Calculated properties

| formula | symmetry | functional | result |
|---|---|---|---|
| Li2TiV2O6 | P-1 | r2SCAN+U | total magnetic moment per atom 0.00 Bohr magnetons per atom |
| Bi2Hf6Ir | P-62m, hexagonal | r2SCAN | g(E_F) 0.50 per eV per atom |